[r2SCAN+U and HSE06] Mg5CoO6 (C2/m): strongest infrared line = 397 cm-1, strongest infrared line's intensity = 2139 km/mol, total infrared intensity = 7174 km/mol, highest polar longitudinal frequency = 700 cm-1
[r²SCAN] zeta-Mn2N: volume = 11.1 Å³/atom